DFT results

r²SCAN+rVV10 predicts that Cl3 S1 U1 [No. 74] has a DOS effective mass m$_{d}$* of the conduction band of 14 mₑ, a conduction-band effective DOS at 300 K of 1.3e+21 cm^-3, an energy separation to the next conduction band of the same spin of 0.00 eV, a m*$_{DOS}$,h of 31 mₑ, a VB effective density of states at 300 K of 4.3e+21 cm^-3 and an energy offset ΔE to the next same-spin valence band of 0.00 eV.
r²SCAN shifted to the HSE06 gap gives SrB4S7 [Pmn21] a RI at 589 nm (along a) of 2.53, a n$_{b}$(589 nm) of 2.49 and a c-axis refractive index at 589 nm of 2.53.
r2SCAN predicts that Ga4 Pt2 Y3 [No. 12] has a density of states at the Fermi energy including spin-orbit interaction of 0.29 per eV per atom.
r2SCAN predicts that V3Pd12Al [P4/mmm] has an average QTAIM charge of V of 1.28 e, an average QTAIM charge of Pd of -0.46 e and an average QTAIM charge of Al of 1.68 e.
r2SCAN gives half-Heusler NbIrGe a convex hull distance ΔE$_{hull}$ of 0.0 meV/atom, a cohesive energy of 6.54 eV atom⁻¹, a calculated density of 11.07 g/cm^3 and an E$_{form}$ (SOC) of -0.723 eV atom⁻¹.
r²SCAN+U shifted to the HSE06 gap predicts that Au1 F6 Fe1 [No. 148] has a static index of refraction (electronic only) of 1.84, an electronic dielectric constant of 3.38, a n(589 nm) of 1.92, a Δn(λ → ∞) of 0.047, a birefringence value (Δn) at λ = 589 nm of 0.057 and a ν$_{d}$ of 13.
r²SCAN+rVV10 predicts that ordered Ba$_{1.5}$Sr$_{0.5}$Pt [No. 12] has an intraband plasma frequency of 2.19 eV, a √⟨v_F²⟩ of 4.32 ×10⁵ m/s, a λ × ρ$_{0}$ of 46.1 ×10⁻¹⁶ Ω m², a minimum plasma frequency of 2.00 eV, a largest principal value of ω$_{p}$ of 2.29 eV and a ρ × λ (best axis) of 41.5 ×10⁻¹⁶ Ω m².
r²SCAN+U predicts that Na2CuPt2O6 [C2/m] has a magnetic transition temperature from mean-field theory (MFT) of 1.4 K and a T$_{CW}$ of -1.5 K.
HSE06 predicts that Li1 O12 P4 Sm1 [No. 15] (remark: 4f levels left out) has a computed energy gap of 8.12 eV.
r²SCAN+rVV10 gives Al1 Ba1 Ca1 Pd1 [No. 160] a CIELAB lightness L* of 84, a colour parameter a* of 1, a colour coordinate b* of 8 and a chroma C* of 8.
r²SCAN+rVV10 predicts that Br6 Np1 U1 [No. 12] has a mean Bader atomic volume of uranium of 22.6 Å^3, a mean Bader atomic volume of neptunium of 22.0 Å^3 and a mean Bader atomic volume of bromine of 40.2 Å^3.
r2SCAN predicts that Hf2 Rh1 Sc1 [No. 71] has a number of 3d electrons per scandium atom in filled states of 1.7, a barycentre of the filled part of the Sc 3d band referenced to the Fermi energy of -1.89 eV, a number of 5d electrons per hafnium atom in filled states of 3.1, a barycentre of the filled part of the Hf 5d band referenced to the Fermi energy of -2.04 eV, a number of 4d electrons per rhodium atom in filled states of 8.3 and a barycentre of the filled part of the Rh 4d band referenced to the Fermi energy of -3.25 eV.